Simulation summary

| compound | space group | system | functional | remark | surface energy γ [J/m²] | experiment |
|---|---|---|---|---|---|---|
| trigonal Cd1 Mg1 S1 Se1 | P3m1, #156 | (11-20)-oriented surface, slab thickness = 6.3 Å | PBEsol | - | 0.45 | - |
| monoclinic ZrO2 | - | (001)-oriented surface, slab thickness = 5.3 Å | LDA | doubtful: it includes the strain energy of another functional's geometry | 1.56 | ZrO2 (monoclinic, P21/c): mean surface energy 2.9 J/m² (surface enthalpy, hydrated surface, averaged over facets, calorimetry on nanoparticles) |
| tetragonal Mo-Fe-Al compound MoFeAl | I4mm, #107 | (100)-oriented surface, slab thickness = 5.7 Å | RPBE | doubtful: it includes the strain energy of another functional's geometry | 2.52 | - |
| hexagonal Fe-Pd compound FePd | P6_3/mmc, #194 | (10-10)-oriented surface, slab thickness = 7.0 Å | SevenNet-0 (machine-learned potential) | - | 1.48 | - |
| In3P2As | I-4m2 | (100) surface, 8.5 Å film | SevenNet-l3i5 (machine-learned potential) | - | 0.52 | - |
| monoclinic palladium nickel germanide PdNiGe2 | P2_1/m, #11 | (010)-oriented surface, slab thickness = 7.1 Å | PBE | - | 1.22 | - |
| Ti2CuAl | Pmmm | (110) surface, 7.0 Å film | EAM (force field) | - | 1.27 | - |
| beta-Mn2V2O7 | C2/m, #12 | (110)-oriented surface, slab thickness = 5.1 Å | PBE | - | 0.40 | - |
| orthorhombic Ge1 O4 Si1 | C222_1, #20 | (110)-oriented surface, slab thickness = 10.2 Å | LDA | doubtful: it includes the strain energy of another functional's geometry | 1.09 | - |
| rhombohedral Li1 O1 S1 V1 | R3m, #160 | (11-20)-oriented surface, slab thickness = 4.4 Å | PBEsol | doubtful: the cells may differ in a second way, such as a distortion that only some of them made, so their differences needn't come from the stated change | 0.55 | - |
| wurtzite CdTe | P63mc | (10-10) surface, 8.1 Å film | PET-OMat-S (machine-learned potential) | - | 0.17 | - |
| monoclinic cobalt nickel silicide CoNiSi2 | P2_1, #4 | (100)-oriented surface, slab thickness = 13.4 Å | PBE | - | 1.79 | - |
| HfTaNbC3 | I4mm | (110) surface, 6.7 Å film | PBEsol | - | 1.72 | - |
| Pb3Sn2SeTe4 | I4mm | (100) surface, 8.9 Å film | r²SCAN | doubtful: it includes the strain energy of another functional's geometry | 0.23 | - |
| Mg3ZnO4 | R-3m | (11-20) surface, 7.5 Å film | PBEsol | - | 2.12 | - |
| dhcp Al | - | (0001)-oriented surface, slab thickness = 4.7 Å | PW91 | - | 0.74 | Al (fcc, Fm-3m): mean surface energy 1.14 J/m² |
| Ir | - | (001)-oriented surface, slab thickness = 15.3 Å | optB86b-vdW | doubtful: it includes the strain energy of another functional's geometry | 3.27 | - |
| rhombohedral Ba2 Cl1 P1 | R-3m, #166 | (11-20)-oriented surface, slab thickness = 9.1 Å | PBEsol | doubtful: it includes the strain energy of another functional's geometry | 0.61 | - |
| Cu3Au-type PdCu3 | - | (111)-oriented surface, slab thickness = 8.6 Å | PW91 | doubtful: it includes the strain energy of another functional's geometry | 1.29 | - |
| trigonal Pt1 Se1 Te1 | P3m1, #156 | (11-20)-oriented surface, slab thickness = 9.8 Å | PET-MAD-S 1.6 (machine-learned potential) | - | 0.98 | - |
| EuGe2-type CaSi2 | P-3m1 | (11-20) surface, 5.8 Å film | PBE | - | 0.81 | - |
| hexagonal Ca1 Cl1 F1 | P6_3/mmc, #194 | (11-20)-oriented surface, slab thickness = 7.9 Å | PBE+D3(BJ) | doubtful: it includes the strain energy of another functional's geometry | 0.71 | - |
| hexagonal C1 Si1 | P-6m2, #187 | (11-20)-oriented surface, slab thickness = 6.2 Å | PBE | - | 1.75 | C1 Si1 (phase not stated): mean surface energy 2.8 J/m² (ceramic) |
| tetrataenite (NiFe) | - | (110)-oriented surface, slab thickness = 8.9 Å | CHGNet 0.3.0 (machine-learned potential) | - | 1.36 | - |